Computed values

Within HSE06, an O vacancy holding one H (charge 0; as H on metal; the missing O was bonded to 2 Ga and 1 Zn; nearest metals Ga at 1.7 Å, Zn at 2.0 Å, Ga at 2.3 Å, Zn at 3.2 Å and Ga at 3.3 Å) in amorphous In-Ga-Zn-O (In:Ga:Zn = 1:3:6) (remark: not checked against measurements; a learned potential made the glass) is found to have an energy with respect to the mean of the two adjacent charge states (positive means this state is never stable) of 0.45 eV.